Simulation summary

Task: estimate the PBE+D3(BJ) result for ScB7N8 (Imm2).
Answer: cell volume per atom 9.6 Å3/atom